Task: estimate the r2SCAN+rVV10 result for amorphous Si0.86Ti0.14Ox (remark: a learned potential made the glass; the cells have voids).
Answer: electronic dielectric constant 2.40 and static dielectric constant 4.59